DFT results

(0001)-oriented intermetallic Mn<sub>3</sub>Ir surface (No. 194), 8.0 Å thick layer
functional: PBE
remark: doubtful
work function: 5.0 eV

Cl<sub>2</sub>ORu, Fe<sub>Ru</sub> defect in a sheet, biaxial strain ε<sub>∥</sub> = -1%, Fe doping level 25%
functional: LDA+U
remark: doubtful
D(E) averaged from about 0.4 eV below to about 0.4 eV above E<sub>F</sub>: 0.358 states/eV per atom
spin polarization ratio near the Fermi energy: -19.95 %

BaCu2Ga (R-3m)
functional: PBE
volume: 23 Å3/atom

AsK<sub>4</sub>PZn (No. 160), Al<sub>Zn</sub> defect, site fraction 1/4
functional: r²SCAN+rVV10
remark: doubtful: the moment doesn't fit the electron count, so bands are partly filled on this k-mesh
total magnetization of the cell: 0.750 μB
largest atomic spin magnetic moment: 0.033 μB

tantalum tungsten silicide (TaWSi<sub>4</sub>) (No. 65), neutral Va<sub>Si</sub> defect (next to 5 Si, 3 Ta and 2 W), 36-atom supercell
functional: r2SCAN
D(E) averaged from about 0.4 eV below to about 0.4 eV above E<sub>F</sub>: 0.315 states/eV per atom

tantalum selenide (TaSe<sub>2</sub>), Cl<sub>Se</sub> defect in a sheet, doped with 4.17% chlorine
functional: PBE
work function: 5.4 eV

Ti, thin (0001)-oriented layer, t ≈ 12 Å, outermost Ti atoms replaced with Ta
functional: PBEsol
D(E) averaged from about 0.2 eV below to about 0.2 eV above E<sub>F</sub>: 1.083 states/eV per atom

hafnium tin sulfide (HfSnS<sub>4</sub>) (No. 164), N<sub>S</sub> defect (next to 3 Hf), site fraction 1/16
functional: PBE0
remark: doubtful
total magnetization of the cell: 0.500 μB
largest atomic spin magnetic moment: 0.114 μB